Simulation summary

* CsKSn2O3 (R-3m), (0001) face: r2SCAN meta-GGA surface formation energy 0.20 J m⁻²
* U4Zr5C9 (P-3m1), (10-16) face: r2SCAN meta-GGA surface formation energy 1.50 J m⁻²
* LiRhAl2 (Cmme), (111) face: DFT (PBEsol) surface formation energy 1.32 J m⁻²
* FeAl2Si (P63/mmc), (10-10) face, no spin: r2SCAN meta-GGA surface formation energy 1.36 J m⁻²
* Ta5W2C5 (I4/mmm), (110) face: r2SCAN meta-GGA surface formation energy 2.08 J m⁻²
* AgBi15O8F32 (P1), (001) face: r2SCAN+rVV10 surface formation energy 0.53 J m⁻²
* TlSr16Bi8Sc6RhO48 (P-1), (001) surface: r2SCAN meta-GGA (remark: may be polar) surface formation energy 1.15 J m⁻²
* Sc15VRu8OsPt7 (R3m), (11-20) surface: r2SCAN meta-GGA surface formation energy 1.96 J m⁻²
* Mg15Te4Se11 (P3m1), (11-20) face: r2SCAN meta-GGA surface formation energy 0.45 J m⁻²
* Mg6TiO8 (C2), (001) face: r2SCAN meta-GGA surface formation energy 1.56 J m⁻²
* Co5Ge (P-62m), (0001) face: r2SCAN meta-GGA surface formation energy 1.74 J m⁻²
* Ti2V2AlC3 (P63/mmc), (0001) surface: r2SCAN meta-GGA surface formation energy 2.44 J m⁻²
* Ho2Ni2Pb (Cmmm), (111) face, no spin: r2SCAN meta-GGA surface formation energy 1.16 J m⁻²
* BeGeSi29N40 (P1), (001) face: r2SCAN meta-GGA (remark: may be polar) surface formation energy 2.61 J m⁻²
* Be7C2N2 (Fd-3m), (111) surface: r2SCAN meta-GGA (remark: may be polar) surface formation energy 1.41 J m⁻²
* Ca3CrN3 (P63/m), (10-11) face, no spin: r2SCAN meta-GGA surface formation energy 1.05 J m⁻²
* antiperovskite Ca3SbN, (110) face: r2SCAN+rVV10 (remark: may be polar) surface formation energy 1.83 J m⁻²
* GeSi4H2 (P-3m1), (01-14) surface: r2SCAN+D4 surface formation energy 1.10 J m⁻²
* Ti2TaB4 (Imm2), (110) surface: r2SCAN meta-GGA surface formation energy 3.35 J m⁻²
* CrSn3Ge3Te7 (R3), (02-21) surface: r2SCAN meta-GGA surface formation energy 0.22 J m⁻²
* CdSc5N5 (P4/mmm), (001) face: r2SCAN meta-GGA surface formation energy 0.43 J m⁻²
* 2H-AuAlO2 (P63/mmc), (10-11) surface: r2SCAN+rVV10 (remark: may be polar) surface formation energy 1.63 J m⁻²
* Al17O21N3 (Cm), (001) face: r2SCAN+rVV10 (remark: may be polar) surface formation energy 2.12 J m⁻²
* Nb5Si2S4 (I4/mcm), (001) face: r2SCAN meta-GGA surface formation energy 0.04 J m⁻²
* Y2Bi4O8Te (P4/mmm), (001) face: r2SCAN+rVV10 surface formation energy 0.43 J m⁻²
* Er2GeI2 (R-3m), (0001) face: r2SCAN+rVV10 surface formation energy 0.12 J m⁻²
* K3BiS3 (P213), (110) face: r2SCAN meta-GGA surface formation energy 0.27 J m⁻²
* Hg2Nb2O7 (Fd-3m), (111) surface: r2SCAN meta-GGA surface formation energy 0.96 J m⁻²
* CsHg2AuSi2Te6 (P2/c), (001) face: r2SCAN+rVV10 surface formation energy 0.17 J m⁻²
* Cu6Zn7Al4Se16 (I-43m), (211) surface: r2SCAN meta-GGA (remark: may be polar) surface formation energy 0.57 J m⁻²
* Li3Ag9Te2 (P21/m), (101) surface: r2SCAN meta-GGA surface formation energy 0.65 J m⁻²
* Ca6SnTe7F42 (R3), (3-2-12) face: r2SCAN meta-GGA (remark: perhaps lowered by a distortion) surface formation energy 0.20 J m⁻²